First-principles data

At the r2SCAN+SOC level, the point defect Cu_Si in Ba₂Ga₃Si (space group Fmmm) (1 out of 4) shows a N(E) within ~0.4 eV of EF of 0.499 states/eV per atom.